Calculated properties

Task: estimate the HSE06 result for the (Li_{Al} + Ti_{Al}) complex in 2H-AlN (charge -2, spin 1/2, about Cs symmetry, nucleus: Al with 4 N at 1.86 to 1.92 Å, 3.26 Å from the atom with the most spin, mean of 2 alike).
Answer: ²⁷Al C_Q -3.87 MHz, quadrupole asymmetry parameter 0.73, spin density integrated over the atom's Voronoi cell 0.005 electrons, s-orbital spin population in the atom's PAW sphere 0.001 electrons, N_p↑ − N_p↓ in the atom's PAW sphere 0.002 electrons and integrated d spin density inside the atomic PAW sphere 0.001 electrons